{"formula": "Co-Pt-Ni-Al compound Co2PtNiAl4", "sg": "P4/mmm", "xc": "PET-OMat-S (machine-learned potential)", "bulk modulus B_0 [GPa]": 172}
{"formula": "B19′ TiNi", "xc": "PET-OMat-S (machine-learned potential)", "E_f [eV per atom]": -0.4, "experimental value": "TiNi (phase not stated): formation enthalpy = -16.05 kcal/mol, or -0.348 eV/atom (298 K)"}